CsEuHgTe3 [Cmcm] was studied in r2SCAN+rVV10, where its mean Bader charge (Cs) equals 0.78 e, its mean Bader charge (Eu) equals 1.54 e, its mean Bader charge (Hg) equals 0.02 e and its mean Bader charge (Te) equals -0.78 e. Ca2LaAgF8 [I4/mmm] was studied in r2SCAN, where its bulk over shear modulus equals 2.58, its longitudinal sound speed equals 5.26 km/s, its transverse sound speed equals 2.66 km/s, its mean sound speed equals 2.98 km/s, its Debye temperature equals 363 K and its minimum lattice thermal conductivity equals 0.98 W/(m K). ZrP2Se7 [Fddd] was studied in r2SCAN+rVV10, where its volume equals 27.5 Å³ per atom. Within r2SCAN, Hf5NbSi4 [P4/m] is found to have a states at the Fermi level of 0.52 per eV per atom.